Calculations on the CaPtH4(100) surface (No. 71) (9.6 Å thick film) with TM yield an electron affinity χ of 3.6 eV.